With r²SCAN+U, we obtain for trigonal NaMgNiAtO6 (space group P312, #149) a mean electron mass of 0.88 m_e. Calculations on tetragonal Aurivillius-phase barium bismuth titanate with DFT (r2SCAN) yield a mean electron mass of 1.00 m_e. Calculations on monoclinic Sn2GeS4 (space group Cm, #8) with r²SCAN+rVV10 yield a mean electron mass of 0.44 m_e. With DFT (r2SCAN), we obtain for trigonal KNaPbF6 (space group P-31c, #163) a mean electron mass of 1.30 m_e. Calculations on trigonal BaOsTeO6 (space group P312, #149) with DFT (r2SCAN) yield a mean electron mass of 1.30 m_e. With r²SCAN+rVV10, we obtain for monoclinic Rb2TmYSe4 (space group P2/m, #10) a mean electron mass of 0.54 m_e. Calculations on orthorhombic CsTm2Cu3Se5 (space group Cmcm, #63) with DFT (r2SCAN) yield a mean electron mass of 0.56 m_e. Calculations on SrMoO3 (space group Ibam) with r²SCAN+U yield a mean electron mass of 1.40 m_e.